An O atom (bonded to 4 In at 2.12 to 2.26 Å) in amorphous multicomponent oxide with In, Ga and Zn cations in a mole ratio of 5:1:3 (pristine, quenched model 5) was studied in LAK on r2SCAN geometries (remark: such values missed their lab check; a learned potential made the glass), where its C_Q(¹⁷O) equals -1.40 MHz.
An O atom (bonded to 2 In and 2 Ga; 2.68 Å from the defect) at interstitial H (charge +1; as a hydroxyl; nearest metals Ga at 2.3 Å, In at 2.4 Å, Ga at 2.5 Å, In at 2.7 Å and Ga at 2.8 Å) in amorphous In-Ga oxide (In:Ga = 1:5) was studied in HSE06 on r2SCAN geometries (remark: such values missed their lab check; a learned potential made the glass), where its C_Q(¹⁷O) equals -2.05 MHz.
Within HSE06 on r2SCAN geometries, an O atom (bonded to 1 Ga and 3 Zn; 3.05 Å from the defect) at an O vacancy (charge 0; the missing O was bonded to 3 Ga; nearest metals Ga at 1.6 Å, Ga at 1.7 Å, Ga at 2.4 Å, Zn at 3.0 Å and Zn at 3.4 Å) in amorphous oxide of Ga and Zn in the atomic ratio 1:1 (remark: such values missed their lab check; a learned potential made the glass) is found to have a C_Q(¹⁷O) of 3.54 MHz.
Within DFT-r2SCAN, an O atom (bonded to 2 Ga and 1 Zn; 3.83 Å from the defect) at interstitial H (charge -1; as a hydroxyl; nearest metals Zn at 2.5 Å, Zn at 2.6 Å, Zn at 2.6 Å, Ga at 2.7 Å and In at 2.7 Å) in amorphous multicomponent oxide with In, Ga and Zn cations in a mole ratio of 2:1:3 (remark: such values missed their lab check; a learned potential made the glass; it may ionize in a larger cell; metals trap two of the electrons, and in HSE06 such forms are almost never as stable as charge +1) is found to have a C_Q(¹⁷O) of 3.75 MHz and an asymmetry parameter η of the electric field gradient tensor of 0.47.
Within r2SCAN with semicore states, an O atom (bonded to 2 Ga and 1 Zn at 1.82 to 2.05 Å) in amorphous Ga-Zn oxide (Ga:Zn = 5:1) (defect-free, quenched sample 8) (remark: such values missed their lab check; a learned potential made the glass; the sign means little, as η is near 1) is found to have a C_Q(¹⁷O) of -4.90 MHz.
Within HSE06 on r2SCAN geometries, an O atom (bonded to 2 In and 2 Zn; 3.59 Å from the defect) (the lower in coupling of 2 such) at interstitial H (charge -1; as a hydroxyl; nearest metals Zn at 2.3 Å, Zn at 2.4 Å, Zn at 2.5 Å, In at 2.5 Å and Zn at 2.8 Å) in amorphous In-Ga-Zn oxide (In:Ga:Zn = 5:1:6) (remark: such values missed their lab check; a learned potential made the glass; it may ionize in a larger cell; metals trap two of the electrons, and in HSE06 such forms are almost never as stable as charge +1; the sign means little, as η is near 1) is found to have a C_Q(¹⁷O) of -2.82 MHz.
An O atom (bonded to 1 In and 3 Zn; to 1 In and 2 Zn without the defect; 3.22 Å from the defect) at interstitial H (charge -1; as H on metal; nearest metals Zn at 1.6 Å, Zn at 1.8 Å, Zn at 2.9 Å, In at 2.9 Å and In at 3.1 Å) in amorphous oxide of In and Zn in the atomic ratio 2:1 was studied in LAK on r2SCAN geometries (remark: such values missed their lab check; a learned potential made the glass; usually not the lowest form at this charge), where its C_Q(¹⁷O) equals 2.08 MHz.
Within r2SCAN with semicore states, an O atom (bonded to 4 In at 2.06 to 2.43 Å) in amorphous In-Ga oxide (In:Ga = 2:1) (defect-free, quenched sample 4) (remark: such values missed their lab check; a learned potential made the glass) is found to have a C_Q(¹⁷O) of -4.22 MHz.
Within LAK on r2SCAN geometries, an O atom (bonded to 1 In and 3 Zn; 3.94 Å from the defect) at interstitial H (charge -1; as H on metal; nearest metals Zn at 1.7 Å, Zn at 2.0 Å, In at 2.0 Å, In at 2.8 Å and Zn at 3.3 Å) in amorphous In-Zn oxide (In:Zn = 1:2) (remark: such values missed their lab check; a learned potential made the glass; it may ionize in a larger cell; usually not the lowest form at this charge) is found to have a C_Q(¹⁷O) of 1.73 MHz.
Within LAK on r2SCAN geometries, an O atom (bonded to 1 In, 2 Ga and 1 Zn at 1.92 to 2.28 Å) in amorphous multicomponent oxide with In, Ga and Zn cations in a mole ratio of 1:4:1 (pristine, quenched model 7) (remark: such values missed their lab check; a learned potential made the glass; the sign means little, as η is near 1) is found to have a C_Q(¹⁷O) of 2.13 MHz.
An O atom (bonded to 4 Zn; 3.08 Å from the defect) at an O vacancy holding two H (charge +2; as one H on metal and a hydroxyl; the missing O was bonded to 1 Ga and 3 Zn; nearest metals Ga at 1.7 Å, Zn at 2.1 Å, Zn at 2.1 Å, Zn at 2.3 Å and Zn at 3.4 Å) in amorphous oxide of Ga and Zn in the atomic ratio 1:5 was studied in LAK on r2SCAN geometries (remark: such values missed their lab check; a learned potential made the glass), where its C_Q(¹⁷O) equals -1.38 MHz.
An O atom (bonded to 3 In and 1 Zn; 3.93 Å from the defect) at interstitial H (charge -1; as H on metal; nearest metals In at 1.9 Å, In at 2.0 Å, In at 2.9 Å, Zn at 3.1 Å and Zn at 3.4 Å) in amorphous oxide of In and Zn in the atomic ratio 5:1 was studied in LAK on r2SCAN geometries (remark: such values missed their lab check; a learned potential made the glass; usually not the lowest form at this charge), where its C_Q(¹⁷O) equals -2.32 MHz.
An O atom (bonded to 2 In and 2 Ga; 2.51 Å from the defect) at an O vacancy (charge +2; the missing O was bonded to 1 In, 2 Ga and 1 Zn; nearest metals In at 2.3 Å, Zn at 2.4 Å, Ga at 2.6 Å, Ga at 2.7 Å and Ga at 3.1 Å) in amorphous multicomponent oxide with In, Ga and Zn cations in a mole ratio of 3:2:1 was studied in HSE06 on r2SCAN geometries (remark: such values missed their lab check; a learned potential made the glass), where its C_Q(¹⁷O) equals -1.72 MHz.
Within r2SCAN with semicore states, an O atom (bonded to 1 In and 2 Zn at 1.94 to 2.06 Å) in amorphous In-Zn oxide (In:Zn = 1:5) (defect-free, quenched sample 6) (remark: such values missed their lab check; a learned potential made the glass) is found to have a C_Q(¹⁷O) of 2.59 MHz.
An O atom (neighbours Ga at 1.82 Å (which has 4 O), Ga at 1.88 Å (4 O), Zn at 2.03 Å (5 O); 3.13 Å from the defect) at an O vacancy (charge 0; the missing O was bonded to 2 Ga and 1 Zn; nearest metals Ga at 1.6 Å, Ga at 1.9 Å, Zn at 2.6 Å, Ga at 3.0 Å and Ga at 3.1 Å) in amorphous multicomponent oxide with In, Ga and Zn cations in a mole ratio of 1:2:1 was studied in DFT-r2SCAN (remark: such values missed their lab check; a learned potential made the glass), where its C_Q(¹⁷O) equals 5.89 MHz and its asymmetry parameter η of the electric field gradient tensor equals 0.09.
Within HSE06 on r2SCAN geometries, an O atom (bonded to 3 Ga; 3.84 Å from the defect) at interstitial H (charge -1; as a hydroxyl; nearest metals Ga at 2.4 Å, Ga at 2.5 Å, Ga at 2.7 Å, Ga at 3.3 Å and Ga at 3.3 Å) in amorphous Ga2O3 (remark: such values missed their lab check; a learned potential made the glass; metals trap two of the electrons; includes a lasting rearrangement of the glass) is found to have a C_Q(¹⁷O) of 6.93 MHz.
Within HSE06 on r2SCAN geometries, an O atom (bonded to 3 Ga; 2.86 Å from the defect) at an O vacancy holding one H (charge +1; as H on metal; the missing O was bonded to 2 In and 1 Ga; nearest metals Ga at 1.7 Å, In at 2.1 Å, In at 2.3 Å, Ga at 3.4 Å and Ga at 3.5 Å) in amorphous oxide of In and Ga in the atomic ratio 1:2 (remark: such values missed their lab check; a learned potential made the glass) is found to have a C_Q(¹⁷O) of 6.22 MHz.
Within HSE06 on r2SCAN geometries, an O atom (bonded to 2 In and 2 Zn; 2.82 Å from the defect) at an O vacancy with one H 3.4 Å away (charge -1; as H on metal; the missing O was bonded to 3 In and 1 Zn; the metals nearest to the vacant site are In at 1.7 Å, Zn at 2.0 Å, Zn at 2.2 Å, Zn at 2.7 Å and Zn at 3.0 Å) in amorphous oxide of In and Zn in the atomic ratio 1:3 (remark: such values missed their lab check; a learned potential made the glass; it may ionize in a larger cell; metals trap two of the electrons, and in HSE06 such forms are almost never as stable as charge +1) is found to have a C_Q(¹⁷O) of 1.98 MHz.
An O atom (bonded to 2 Ga and 1 Zn at 1.88 to 1.95 Å) in amorphous oxide of Ga and Zn in the atomic ratio 1:2 (pristine, quenched model 5) was studied in LAK on r2SCAN geometries (remark: such values missed their lab check; a learned potential made the glass), where its C_Q(¹⁷O) equals 4.59 MHz.
An O atom (bonded to 3 In; 2.96 Å from the defect) at an O vacancy holding one H (charge +1; as H on metal; the missing O was bonded to 4 In; nearest metals In at 2.1 Å, In at 2.1 Å, In at 2.5 Å, In at 2.9 Å and Zn at 3.7 Å) in amorphous multicomponent oxide with In, Ga and Zn cations in a mole ratio of 10:1:1 was studied in DFT-r2SCAN (remark: such values missed their lab check; a learned potential made the glass), where its C_Q(¹⁷O) equals 4.89 MHz and its asymmetry parameter η of the electric field gradient tensor equals 0.71.
Within LAK on r2SCAN geometries, an O atom (bonded to 2 In and 2 Ga; to 2 In, 1 Ga and 1 Zn without the defect; 2.57 Å from the defect) at interstitial H (charge -1; as H on metal; nearest metals In at 1.8 Å, Zn at 1.9 Å, Ga at 2.3 Å, In at 2.6 Å and In at 3.5 Å) in amorphous multicomponent oxide with In, Ga and Zn cations in a mole ratio of 2:3:1 (remark: such values missed their lab check; a learned potential made the glass; usually not the lowest form at this charge; includes a lasting rearrangement of the glass) is found to have a C_Q(¹⁷O) of -2.29 MHz.
An O atom (bonded to 4 In at 2.10 to 2.46 Å) in amorphous multicomponent oxide with In, Ga and Zn cations in a mole ratio of 3:1:1 (pristine, quenched model 6) was studied in LAK on r2SCAN geometries (remark: such values missed their lab check; a learned potential made the glass), where its C_Q(¹⁷O) equals 2.38 MHz.
Within LAK on r2SCAN geometries, an O atom (bonded to 4 In; 3.07 Å from the defect) at an O vacancy (charge 0; the missing O was bonded to 4 In; nearest metals In at 1.7 Å, In at 2.0 Å, In at 2.3 Å, In at 2.7 Å and In at 3.4 Å) in amorphous In2O3 (remark: such values missed their lab check; a learned potential made the glass) is found to have a C_Q(¹⁷O) of 2.37 MHz.
An O atom (bonded to 2 In, 1 Ga and 1 Zn; 3.92 Å from the defect) at interstitial H (charge +1; as a hydroxyl; nearest metals Ga at 2.7 Å, In at 2.7 Å, In at 2.8 Å, In at 2.9 Å and In at 3.0 Å) in amorphous In-Ga-Zn oxide (In:Ga:Zn = 4:1:1) was studied in HSE06 on r2SCAN geometries (remark: such values missed their lab check; a learned potential made the glass; includes a lasting rearrangement of the glass), where its C_Q(¹⁷O) equals 3.12 MHz.